First-principles data

Pd (palladium) (space group Fm-3m), I interstitial, under 1 bar of I2, if no compound forms by RPBE on rescaled r²SCAN geometries (remark: not checked against measurements; run without spin, though r2SCAN would give the crystal moments; the small cell strains the interstitial, raising its energy) → common logarithm of the equilibrium I-to-host atom ratio in solid solution at 100 °C -60.6, common logarithm of the equilibrium I-to-host atom ratio in solid solution at 400 °C -35.5, common logarithm of the equilibrium I-to-host atom ratio in solid solution at 800 °C -23.7
the aqueous cleavage of the B-O bond of B(OH)F-OSi(OH)3 (a cluster model of borosilicate glass) by H3PO4 with H3O⁺, 3 further explicit waters, etchant at 1 mol/L, its parts already together, associative path by ωB97M-V/SMD//B3LYP-D4 (remark: this method missed its lab check; the change with temperature is unreliable) → activation free energy at 80 °C (largest rise from the reactants or any earlier minimum) 64.3 kJ/mol, per-bond log10 TST rate (rate in s⁻¹) for 1 M preassociated etchant at T = 80 °C 3.4, activation free energy at 160 °C (largest rise from the reactants or any earlier minimum) 80.6 kJ/mol, per-bond log10 TST rate (rate in s⁻¹) for 1 M preassociated etchant at T = 160 °C 3.2
Cu (space group Fm-3m), Mn-Ru pair (Mn on Cu's site and Ru on Cu's site), 108-site supercell by RPBE on rescaled r²SCAN geometries (remark: the same calculation in r2SCAN missed its lab check on indium's pairs in Cu and Ag) → binding energy Eb in the most energetically favorable arrangement identified (positive values indicate attraction) 0.246 eV
the gas-phase dissociative ionization e⁻ + MgCl(NEtMe) → Mg(NEtMe) + Cl⁺ + 2 e⁻ by PBE0-D3(BJ)//ωB97X-D3(BJ) (remark: not checked against measurements) → 0 K thermochemical limit for the reaction 17.72 eV
periodic stack of TiO2 and ZrO2 (100) layers sharing one rutile lattice, 7 and 1 cation planes in turn, stress-free, space group P2/m, the ideal rutile cell's axes by DFT-LDA (remark: the same calculation in r2SCAN+rVV10 missed its lab check; the rutile cell can't hold a distortion that may lower it; functionals disagree on whether it's polar; undoped rutile TiO2 comes out much too soft) → ω_soft (E ∥ a) 126 cm⁻¹, polar soft-mode frequency ωSM along b 126 cm⁻¹, c-axis soft-mode frequency 48 cm⁻¹, fraction of the a-axis ionic permittivity due to the soft mode 0.22, relative contribution of the soft mode to the lattice dielectric constant along b 0.56, soft-mode fraction of the ionic dielectric constant along c 0.12
single chromium adatom at the B-type step edge, with its triangular microfacet, on silver (111) by RPBE (remark: the same calculation in r2SCAN+rVV10 missed its lab check on barriers) → terrace migration energy for hopping, upper terrace 0.028 eV, hopping activation energy along the base of the step 0.223 eV, step-descent barrier by hopping, from the upper step edge 0.357 eV, ESB for a descending hop (descent transition state relative to terrace transition state) 0.316 eV, push-out barrier for step descent, from the upper edge 0.104 eV, excess energy of the exchange-descent transition state over the terrace-diffusion transition state 0.062 eV
As vacancy decorated with 2 H near the interface of Al2O3 on an As-terminated GaAs(001) substrate, 0.7 Å into the GaAs from interface 1, the upper As-terminated (001) face of GaAs against Al2O3 by TASK (remark: one site in one model; a metastable level in HSE06; the same calculation in HSE06 missed its lab check) → thermodynamic charge-state transition energy (+1/0) from the valence band top of GaAs 0.73 eV
ZB gallium arsenide, Si–vacancy defect pair (Si(As)–V(Ga)), net spin 0 μB at charge 0 and 1 μB at charge -1 by hybrid DFT (HSE06) (remark: it has rearranged away from the named sites; the same atoms are lower as another defect; one charge is never the lowest (negative U)) → total mass-weighted distortion ΔQ (0/-1) 12.18 amu^½ Å, ΔR_max between charge states 0 and -1 1.66 Å
the reaction IrCl(CO)3* → Ir(CO)3* + Cl* on Ir(111) precovered with 21.3 B per nm², 1.03 nm² cell by RPBE//rev-vdW-DF2 (remark: the surface itself rearranges; an adsorbed state may be short-lived; the layer rearranges into a higher form than its reference, and a lower one may exist; the search may have missed a lower arrangement of the layer; no saddle, as the path falls straight to the products; the top lies below the separated reactants or products) → barrier along the proposed path, relative to the adsorbed reactant -0.13 eV
amorphous In-Ga-Zn oxide (In:Ga:Zn = 1:4:1), O atom (neighbours Ga at 1.92 Å (which has 4 O), In at 2.15 Å (5 O), Ga at 2.18 Å (5 O), In at 2.19 Å (5 O); 2.5 Å from the defect) at an O vacancy (charge +2; the missing O was bonded to 1 In and 2 Ga; nearest metals In at 2.2 Å, Ga at 2.7 Å, Ga at 2.8 Å, In at 3.3 Å and Ga at 3.5 Å) by LAK with a full core hole on r²SCAN geometries (remark: such values missed their lab check; a learned potential made the glass) → O K-edge absorption onset shift relative to the same atom without the defect -0.68 eV, O K-edge NEXAFS centroid shift referenced to the same atom without the defect -0.09 eV
Ni3Si (trinickel silicide) (space group Pm-3m), Mo incorporated on the Ni sublattice, rich limits set by the pure elements or spontaneous vacancies, ignoring other compounds by optB86b-vdW on r²SCAN geometries (remark: not checked against measurements) → Mo impurity formation energy in the Ni-rich limit, referenced to bulk Mo 1.60 eV, Mo impurity formation energy in the Si-rich limit, referenced to bulk Mo 1.00 eV
BaF2 (111), reaction Ba(HCOO)2* → Ba vacancy + Ba(HCOO)2(g) at a top Ba atom (originally bonded to 7 F), 1.48 nm² cell by RPBE//r²SCAN+rVV10 (remark: not checked against measurements) → energy change on desorption of the etch product 3.21 eV
Cl_O defect in a-In-Ga-Zn-O with a cation ratio of In:Ga:Zn = 10:1:1, Fermi level at the conduction band minimum, against ½Cl2 and ½O2 by HSE06 (relaxed in HSE06) (remark: a learned potential made the glass; not checked against measurements; some sites trap no further electrons) → SD of E_form over sites (charge state +1) 0.72 eV
O-vacancy defect close to the Al2O3-on-InAs(001) interface (InAs termination: In), 4.5 Å into the amorphous Al2O3 from interface 2, the lower cation-terminated (001) face of InAs against Al2O3, at a site bonded to 3 Al, Fermi level at the VBM of InAs, against O2 molecules by DFT (r2SCAN) (remark: one site in one model; not checked against measurements) → formation energy (q = +1) 6.02 eV, formation energy (q = 0) 6.20 eV
Pd_Ta substitutional defect in amorphous Cu50Ta50, mean over sites by PBEsol on r²SCAN geometries (remark: not checked against measurements; a learned potential made the glass; only 2 sites gave a value) → substitution energy relative to bulk Pd and bulk Ta -0.45 eV
ZnInGaO4 (indium gallium zinc oxide) (space group R3m), Gd incorporated on the Ga sublattice, ordered model, neutral, 1e20 defects/cm³, averaged over directions by PBEsol (partly with r²SCAN force constants) + T-matrix and Boltzmann transport (remark: the same calculation in r2SCAN missed its lab check; the real, disordered material conducts heat much less well) → lattice thermal conductivity at 300 K with a boundary scattering length of 20 nm 4.71 W/m-K, lattice thermal conductivity at 300 K with a boundary scattering length of 100 nm 7.75 W/m-K, lattice thermal conductivity at 300 K with a boundary scattering length of 1000 nm 12.7 W/m-K